Computed values

Crystal, Symmetry, Case, Method, Remark, Result
tetragonal MgY₂SnN₄, "I4̄2m, tetragonal", -, r2SCAN meta-GGA, -, electron band mass 0.28 m₀
tetragonal La₂AsSe, "P4/mmm, tetragonal", -, r2SCAN meta-GGA, without LO-TO splitting, highest Γ-point phonon frequency 174 1/cm
SnFBr, C2/m, at 2 GPa, r2SCAN+rVV10, -, lowest zone-centre optic mode frequency (negative when imaginary) 42.48 1/cm
cubic TiPtSi, "F4̄3m, cubic", -, PET-OMAD-S (machine-learned potential), -, cell volume per atom 17 Å³/atom
PbCdSeTe, R3m, -, DFT-LDA, -, lowest zone-centre optic mode frequency (negative when imaginary) 64.50 1/cm
tetragonal Ti₃PtCo₂, "P4/mmm, tetragonal", -, PET-OMat-S (machine-learned potential), -, elastic stiffness coefficient c44 54.70 GPa; Poisson's ratio (Voigt–Reuss–Hill average) 0.363; polycrystalline longitudinal sound velocity 5.144 km s⁻¹; polycrystalline transverse sound velocity 2.388 km s⁻¹; Debye characteristic temperature from elastic data 332.6 K
monoclinic ordered Ga₀.₂₅In₀.₇₅As₀.₅P₀.₂₅Sb₀.₂₅, "Cm, monoclinic", -, DFT-LDA, -, G_VRH 29.80 GPa; Hill-averaged Young's modulus 76.80 GPa; Poisson's ratio (Voigt–Reuss–Hill average) 0.288; empirical Vickers hardness estimate 4.500 GPa; polycrystalline longitudinal sound velocity 4.260 km s⁻¹; polycrystalline transverse sound velocity 2.323 km s⁻¹
hexagonal HfZrVN₃, "P6̄m2, hexagonal", -, HISS, -, computed VBM–CBM gap 0.0 eV